r2SCAN with half a core hole gives an O atom (neighbours Ga at 1.91 Å (which has 5 O), In at 2.07 Å (5 O), In at 2.12 Å (5 O); 2.42 Å from the defect) at an O vacancy (charge +2; the missing O was bonded to 3 In and 1 Zn; nearest metals In at 2.2 Å, In at 2.3 Å, In at 2.6 Å, Zn at 2.7 Å and Ga at 3.1 Å) in amorphous InGaZnO4 quenched at 3 K/ps (remark: such values missed their lab check; a learned potential made the glass) an oxygen K-edge absorption threshold shift ΔE relative to the same atom in the absence of the defect of -0.24 eV and a shift of the intensity-weighted mean energy of the O K-edge absorption vs. the same atom with the defect absent of -0.30 eV.
r2SCAN with half a core hole gives an O atom (neighbours Zn at 1.95 Å (which has 4 O), Zn at 1.97 Å (4 O), In at 2.14 Å (5 O), In at 2.28 Å (4 O); 3.15 Å from the defect) at an O vacancy (charge 0; the missing O was bonded to 3 In and 1 Zn; nearest metals In at 2.0 Å, Zn at 2.4 Å, In at 2.5 Å, In at 2.5 Å and In at 3.0 Å) in amorphous phase of In-Ga-Zn-O with 1:3:6 cation stoichiometry (remark: such values missed their lab check; a learned potential made the glass; it may ionize in a larger cell) an oxygen K-edge absorption threshold shift ΔE relative to the same atom in the absence of the defect of -1.12 eV and a shift of the intensity-weighted mean energy of the O K-edge absorption vs. the same atom with the defect absent of -0.13 eV.
LAK with a full core hole on r2SCAN geometries predicts that an O atom (neighbours In at 2.07 Å (which has 5 O), In at 2.07 Å (6 O), In at 2.26 Å (6 O), In at 2.48 Å (6 O); 2.74 Å from the defect) at an O vacancy (charge +2; the missing O was bonded to 1 In and 2 Zn; nearest metals In at 2.2 Å, Zn at 2.3 Å, Zn at 2.5 Å, In at 3.2 Å and In at 3.7 Å) in In-Zn-O in the amorphous phase (In:Zn at. ratio 5:1) (remark: such values missed their lab check; a learned potential made the glass) has an oxygen K-edge absorption threshold shift ΔE relative to the same atom in the absence of the defect of -0.75 eV and a shift of the intensity-weighted mean energy of the O K-edge absorption vs. the same atom with the defect absent of -0.11 eV.
LAK with a full core hole on r2SCAN geometries predicts that an O atom (neighbours Ga at 1.84 Å (which has 4 O), In at 2.08 Å (5 O), In at 2.19 Å (5 O); 2.13 Å from the defect) at an O vacancy (charge +2; the missing O was bonded to 2 In and 1 Ga; nearest metals Ga at 2.0 Å, In at 2.3 Å, In at 2.6 Å, Ga at 2.9 Å and Ga at 3.7 Å) in In-Ga-O in the amorphous phase (In:Ga at. ratio 2:1) (remark: such values missed their lab check; a learned potential made the glass) has an oxygen K-edge absorption threshold shift ΔE relative to the same atom in the absence of the defect of -0.16 eV and a shift of the intensity-weighted mean energy of the O K-edge absorption vs. the same atom with the defect absent of -0.39 eV.
r2SCAN with a full core hole gives an O atom (of a hydroxyl; neighbours Zn at 1.91 Å (which has 4 O), Zn at 1.95 Å (4 O), Zn at 2.07 Å (4 O); H at 1.017 Å; 1.02 Å from the defect) at interstitial H (charge +1; as a hydroxyl; nearest metals Zn at 2.2 Å, Zn at 2.4 Å, Zn at 2.5 Å, Ga at 2.7 Å and Zn at 2.9 Å) in Ga-Zn-O in the amorphous phase (Ga:Zn at. ratio 2:1) (remark: such values missed their lab check; a learned potential made the glass) an oxygen K-edge absorption threshold shift ΔE relative to the same atom in the absence of the defect of 2.10 eV and a shift of the intensity-weighted mean energy of the O K-edge absorption vs. the same atom with the defect absent of 0.83 eV.
r2SCAN with half a core hole gives an O atom (of a hydroxyl; neighbours Ga at 1.87 Å (which has 4 O), In at 2.07 Å (6 O); H at 1.019 Å; 1.02 Å from the defect) at interstitial H (charge +1; as a hydroxyl; nearest metals Ga at 2.4 Å, In at 2.6 Å, In at 2.9 Å, In at 2.9 Å and In at 3.1 Å) in amorphous phase of In-Ga-Zn-O with 3:2:1 cation stoichiometry (remark: such values missed their lab check; a learned potential made the glass; includes a lasting rearrangement of the glass) an oxygen K-edge absorption threshold shift ΔE relative to the same atom in the absence of the defect of 1.60 eV and a shift of the intensity-weighted mean energy of the O K-edge absorption vs. the same atom with the defect absent of 1.90 eV.
LAK with a full core hole on r2SCAN geometries gives an O atom (neighbours In at 2.11 Å (which has 5 O), In at 2.14 Å (5 O), In at 2.25 Å (5 O), In at 2.55 Å (5 O); 2.35 Å from the defect) at an O vacancy (charge +2; the missing O was bonded to 3 In; nearest metals In at 2.2 Å, In at 2.3 Å, In at 2.4 Å, Ga at 3.6 Å and Ga at 3.8 Å) in In-Ga-O in the amorphous phase (In:Ga at. ratio 3:1) (remark: such values missed their lab check; a learned potential made the glass; includes a lasting rearrangement of the glass) an oxygen K-edge absorption threshold shift ΔE relative to the same atom in the absence of the defect of -0.01 eV and a shift of the intensity-weighted mean energy of the O K-edge absorption vs. the same atom with the defect absent of -0.14 eV.